DFT results

| Formula | Space group | Method | Remark | Result |
|---|---|---|---|---|
| Fe2GaB2 | I41/amd | r²SCAN | - | E_f -0.14 eV atom⁻¹ |
| CoTa2O7 (cobalt tantalum oxide) | P1 | r²SCAN+U+rVV10 | the magnetic order is undecided | maximum local magnetic moment 2.89 Bohr magnetons; net magnetization 0.00 T |